{"compound": "NaMoO2", "space_group": "R-3m", "system": "-0.75% (11-20) biaxial strain", "method": "PBEsol", "density of electronic states g(E) within roughly 0.2 eV on either side of the Fermi level [states/eV per atom]": 0.260, "average electron speed at the Fermi level [10⁵ m/s]": 6.392, "ΔE vs. the undeformed cell [meV per atom]": 1.351, "⟨σ∥⟩ (tension positive) [GPa]": -2.605}